{"formula": "NiSi2P3", "sg": "Imm2", "case": "structure optimized with r2SCAN, axes chosen so that b > c > a", "xc": "HSE06", "⟨vF⟩ [×10⁵ m/s]": 6.28}
{"formula": "silanol-terminated SiO2(101) in the α-cristobalite structure, αOH = 4.9 OH/nm² (single silanols only)", "case": "reaction Zn-O-H* + HfCl4 → Zn-O-HfCl3* + HCl (next cycle's ligand exchange; following O-H* + ZnMe2 → O-ZnMe* + CH4 and then O-ZnMe* + H2O → O-Zn(OH)* + CH4; the grafted Zn is bonded to one O and one OH of the surface), cell cross-section 1.63 nm² parallel to the surface", "xc": "rev-vdW-DF2//r2SCAN+rVV10", "remark": "r2SCAN+rVV10 missed its lab check on barriers", "Ea from the adsorbed state [eV]": 1.24, "ETS − E(separated reactants) [eV]": -0.44, "backward barrier from the adsorbed products [eV]": 0.08, "max(Ej − Ei) over all states i and later states j of the reaction path, including the desorbed state [eV]": 1.46}
{"formula": "α-AlF3(01-12) at its sixfold site", "case": "ligand transfer F* + TiCl4 → Cl* + TiFCl3, which hands Cl to a top Al atom (originally bonded to 6 F), 1.92 nm² cell", "xc": "HSE06-D3(BJ)//r2SCAN+rVV10", "remark": "r2SCAN+rVV10 missed its lab check on barriers; a higher saddle may lie on the way; a lower path may exist", "Ea from the adsorbed state [eV]": 1.38, "ETS − E_separated reactants [eV]": -0.11, "backward barrier from the adsorbed product state [eV]": 0.90, "largest cumulative energy rise from any state to a later one on the reaction and desorption pathway [eV]": 1.60}
{"formula": "Al3Y", "sg": "P6_3/mmc", "case": "Y_Al", "xc": "RPBE + dilute-defect thermodynamics", "remark": "not checked against measurements", "effective formation energy at 300 °C in the stoichiometric crystal [eV]": 2.59, "Arrhenius formation energy at 300 °C in Al-rich material (0.2 at.% excess Al) [eV]": 4.03, "Arrhenius formation energy at 300 °C in Y-rich material (0.2 at.% excess Y) [eV]": 0.00}